{"formula": "Ca3O5Zr", "sg": "No. 140", "xc": "HSE06", "calculated minimum vertical gap between the valence and conduction bands [eV]": 4.26}
{"formula": "Ga4O9V2", "sg": "No. 165", "case": "(0001) surface", "xc": "r2SCAN+U", "remark": "with the H2O split", "energy of adsorption of H2O at a metal or metalloid ion site [eV]": -1.46, "ΔΔE_ads(H2O − NH3) at a metal/metalloid ion site [eV]": -0.01}
{"formula": "AsSY", "sg": "No. 62", "xc": "r²SCAN", "formation energy from the elements [eV per atom]": -1.80}
{"formula": "dihafnium silicide", "sg": "No. 140", "case": "(211) surface", "xc": "BEEF-vdW, on RPBE's structures", "E_ads(H) from BEEF-vdW [eV]": -0.92}
{"formula": "Ca2P3Sr2", "sg": "No. 12", "xc": "r2SCAN+rVV10", "theoretical density [g cm⁻³]": 3.04, "decomposition energy ΔE_d (compound minus competing phases) [meV/atom]": 62, "cohesive energy (E_coh) [eV per atom]": 3.98}
{"formula": "Al10MgO16", "sg": "No. 160", "xc": "HSE06", "calculated band gap [eV]": 6.61}
{"formula": "AlBaLaO4", "sg": "No. 19", "xc": "r2SCAN+rVV10", "net magnetic moment μ [μB per atom]": 0.00}
{"formula": "cubic double perovskite barium yttrium niobate", "xc": "r²SCAN", "formation energy from the elements [eV per atom]": -3.40}
{"formula": "GaIn2N3", "sg": "No. 36", "xc": "r²SCAN", "net magnetic moment μ [μB per atom]": 0.00}
{"formula": "FeN36W18Zn17", "sg": "No. 12", "xc": "r²SCAN", "formation energy from the elements [eV per atom]": -0.41}
{"formula": "Co3ZnN", "sg": "Pm-3m", "xc": "r²SCAN", "bulk modulus [GPa]": 218}
{"formula": "NO3Zr8", "sg": "No. 12", "case": "(201) surface", "xc": "r²SCAN", "surface energy [J/m²]": 1.63}
{"formula": "In4AsP3", "sg": "P-43m", "case": "interstitial Li", "xc": "a hydrogen-like model (on r2SCAN+rVV10's band mass)", "remark": "a hydrogen-like estimate", "donor level below the CBM [eV]": 0.01, "deepest defect level measured from the nearest band edge [eV]": 0.01}
{"formula": "Cu2NiMn3O8", "sg": "R-3m", "xc": "r²SCAN", "modulus of elasticity in shear [GPa]": 65, "Young's modulus [GPa]": 174}
{"formula": "Be4Cd3P16RuSn8", "sg": "No. 1", "xc": "r2SCANh", "theoretical density [g cm⁻³]": 4.55, "decomposition energy ΔE_d (compound minus competing phases) [meV/atom]": 111}
{"formula": "ordered Ga0.25Al1.75O3", "sg": "No. 148", "case": "(12-32) surface", "xc": "r²SCAN", "surface energy [J/m²]": 1.90}